Calculated properties

Compound & Space group & Case & Method & Result & experiment \\
\hline
Mg20Sb13 & R-3m & - & r2SCAN+rVV10 & ρ 3.54 g cm⁻³; energy relative to competing phases 118 meV atom⁻¹; cohesive energy per atom 2.57 eV/atom & - \\
LuLaSe$_{3}$ & Cmcm, No. 63 & - & r2SCAN+rVV10 & ρ 6.90 g cm⁻³; energy relative to competing phases -10 meV atom⁻¹; cohesive energy per atom 5.62 eV/atom & - \\
ReZnSiO$_{2}$N$_{2}$ & P$\bar{4}$m2, No. 115 & - & r2SCAN & ρ 8.07 g cm⁻³; energy relative to competing phases 188 meV atom⁻¹; cohesive energy per atom 5.34 eV/atom & - \\
Ti$_{4}$LuC$_{2}$O$_{4}$ & P2/m, No. 10 & - & r2SCAN & ρ 6.14 g cm⁻³; energy relative to competing phases 50 meV atom⁻¹; cohesive energy per atom 6.98 eV/atom; DOS(E$_{F}$) 0.31 per eV per atom & - \\
Bi$_{5}$InO$_{18}$N$_{4}$F$_{2}$ & P2, No. 3 & - & optB86b-vdW & ρ 6.59 g cm⁻³; energy relative to competing phases 27 meV atom⁻¹ & - \\
cinnabar-type mercury(II) telluride & - & - & r2SCAN+rVV10 & ρ 8.84 g cm⁻³; energy relative to competing phases 9 meV atom⁻¹; cohesive energy per atom 1.78 eV/atom & HgTe (F-43m): density 8.2 g/cm³ (300 K), cohesive energy 295 kJ/mol (heats of formation) \\
SnCdSbP & Cc, No. 9 & - & r2SCAN+rVV10 & ρ 5.41 g cm⁻³; energy relative to competing phases 20 meV atom⁻¹; cohesive energy per atom 2.86 eV/atom & - \\
Cd2Sb3I & C2/c & - & r2SCAN+rVV10 & ρ 6.02 g cm⁻³; energy relative to competing phases -5 meV atom⁻¹; cohesive energy per atom 2.31 eV/atom & - \\
BaAcS2 & R-3m & - & r2SCAN & ρ 5.85 g cm⁻³; energy relative to competing phases 0 meV atom⁻¹; cohesive energy per atom 5.23 eV/atom; DOS(E$_{F}$) 0.37 per eV per atom & - \\
Ni2GaSi3H & Aem2 & no spin & r2SCAN & ρ 5.42 g cm⁻³; cohesive energy per atom 4.20 eV/atom; DOS(E$_{F}$) 0.224 per eV per atom & - \\
SnSiO$_{4}$ & I4$_{1}$md, No. 109 & - & r2SCAN & ρ 5.87 g cm⁻³; energy relative to competing phases 210 meV atom⁻¹; cohesive energy per atom 5.45 eV/atom & - \\
Cd$_{2}$Ca$_{3}$O$_{5}$ & C2/m, No. 12 & - & r2SCAN+rVV10 & ρ 5.32 g cm⁻³; energy relative to competing phases 1 meV atom⁻¹; cohesive energy per atom 4.86 eV/atom & - \\
Nb$_{2}$Nd$_{4}$Na$_{2}$K$_{2}$O$_{13}$ & C2/c, No. 15 & - & r2SCAN & ρ 5.13 g cm⁻³; energy relative to competing phases -8 meV atom⁻¹ & - \\
Sr$_{4}$Ca$_{6}$O$_{26}$P$_{6}$ & P$\bar{1}$, No. 2 & - & r2SCAN & ρ 3.63 g cm⁻³; energy relative to competing phases 1 meV atom⁻¹; cohesive energy per atom 5.80 eV/atom & - \\
α-zinc pyrovanadate & - & - & r2SCAN+rVV10 & ρ 4.05 g cm⁻³; energy relative to competing phases 1 meV atom⁻¹; cohesive energy per atom 5.28 eV/atom & - \\
Nb$_{3}$AgF$_{18}$ & P$\bar{1}$, No. 2 & no spin & r2SCAN+rVV10 & ρ 4.05 g cm⁻³; cohesive energy per atom 4.74 eV/atom & - \\
Pd$_{4}$Te & P$\bar{4}$2$_{1}$c, No. 114 & - & r2SCAN & ρ 10.70 g cm⁻³; cohesive energy per atom 3.93 eV/atom; DOS(E$_{F}$) 0.40 per eV per atom & Pd4Te (primitive cubic): density 11.4 g/cm³ (pycnometry) \\
InBi$_{8}$Ag$_{7}$Cs$_{16}$Br$_{48}$ & R$\bar{3}$, No. 148 & - & HSE06 & ρ 4.64 g cm⁻³ & - \\
ZnCu$_{23}$As$_{7}$PoS$_{32}$ & P1, No. 1 & - & r2SCANh & ρ 4.61 g cm⁻³; energy relative to competing phases 21 meV atom⁻¹ & - \\
ZnNi$_{2}$MnN & P4/mmm, No. 123 & - & r2SCAN & ρ 7.58 g cm⁻³; energy relative to competing phases 91 meV atom⁻¹; cohesive energy per atom 4.01 eV/atom; DOS(E$_{F}$) 0.39 per eV per atom & - \\
bismuth(II) oxide & C2/m, No. 12 & - & r2SCAN+rVV10 & ρ 8.15 g cm⁻³; cohesive energy per atom 3.52 eV/atom; DOS(E$_{F}$) 0.041 per eV per atom & - \\
TaSi2N4 & P63/mmc & - & r2SCAN & ρ 6.44 g cm⁻³; energy relative to competing phases 104 meV atom⁻¹; cohesive energy per atom 6.39 eV/atom & - \\
Zn$_{3}$SbTe$_{2}$ & Imm2, No. 44 & - & r2SCAN+rVV10 & ρ 5.71 g cm⁻³; energy relative to competing phases 89 meV atom⁻¹; cohesive energy per atom 2.43 eV/atom; DOS(E$_{F}$) 0.31 per eV per atom & - \\
KC$_{3}$ON$_{4}$H & P2$_{1}$/c, No. 14 & - & r2SCAN & ρ 2.08 g cm⁻³; energy relative to competing phases 39 meV atom⁻¹; cohesive energy per atom 5.27 eV/atom & - \\
TcNa$_{2}$N & Immm, No. 71 & - & r2SCAN & ρ 3.56 g cm⁻³; energy relative to competing phases 393 meV atom⁻¹; cohesive energy per atom 3.13 eV/atom; DOS(E$_{F}$) 0.36 per eV per atom & - \\
Th$_{3}$K$_{2}$As$_{3}$S$_{2}$ & I4/mmm, No. 139 & - & r2SCAN+rVV10 & ρ 6.23 g cm⁻³; energy relative to competing phases 65 meV atom⁻¹; cohesive energy per atom 5.21 eV/atom; DOS(E$_{F}$) 0.41 per eV per atom & - \\
digadolinium carbide & P$\bar{3}$m1, No. 164 & - & r2SCAN & ρ 7.70 g cm⁻³; energy relative to competing phases -105 meV atom⁻¹; cohesive energy per atom 5.55 eV/atom; DOS(E$_{F}$) 0.44 per eV per atom & - \\
Ca4Fe14O25 & R32 & - & r2SCAN+U & ρ 4.49 g cm⁻³; energy relative to competing phases 63 meV atom⁻¹ & - \\
Ba2MgO2I2 & I4/mmm & - & r2SCAN & ρ 5.20 g cm⁻³; cohesive energy per atom 4.46 eV/atom & - \\
antimony sesquioxide & P2$_{1}$/c, No. 14 & - & r2SCAN & ρ 5.30 g cm⁻³; energy relative to competing phases 18 meV atom⁻¹; cohesive energy per atom 4.11 eV/atom & Sb2O3 (phase not stated): cohesive energy 4.14 eV per atom (heats of formation); Sb2O3 (valentinite, Pccn): density 5.76 g/cm³ \\
GaInN$_{2}$ & Pmc2$_{1}$, No. 26 & - & r2SCAN & ρ 6.61 g cm⁻³; energy relative to competing phases 33 meV atom⁻¹; cohesive energy per atom 4.05 eV/atom & - \\
Ti$_{4}$KGeO$_{2}$Te$_{2}$ & P4/mmm, No. 123 & - & r2SCAN & ρ 4.98 g cm⁻³; energy relative to competing phases 50 meV atom⁻¹; cohesive energy per atom 5.04 eV/atom; DOS(E$_{F}$) 0.39 per eV per atom & - \\